We ran DFT-HSE06 on the fluorine interstitial next to the fluorine interstitial (F_i–F_i) in bixbyite diindium trioxide (space group Ia-3) (charge -1, spin 1/2, about C1 symmetry, nucleus: In with 1 F at 2.16 Å and 6 O at 2.16 to 2.26 Å, 2.16 Å from the atom with the most spin) (remark: the isotropic part lacks core polarization) and found that its ¹¹⁵In isotropic hyperfine constant is -70.1 MHz and its anisotropic ¹¹⁵In hyperfine interaction constant b (A∥ = a + 2b) is -1.56 MHz.
We ran r2SCAN on HSE06 geometries on the hydrogen interstitial next to the fluorine interstitial (H_i–F_i) in InGaZnO4 (indium gallium zinc oxide) (space group P2/m) (Ga and Zn ordered in rows, charge +1, spin 1/2, about C1 symmetry, nucleus: In with 6 O at 2.15 to 2.26 Å, 3.16 Å from the atom with the most spin) (remark: a lower, rearranged state exists; the isotropic part lacks core polarization) and found that its ¹¹⁵In isotropic hyperfine constant is -12.9 MHz and its anisotropic ¹¹⁵In hyperfine interaction constant b (A∥ = a + 2b) is -0.22 MHz.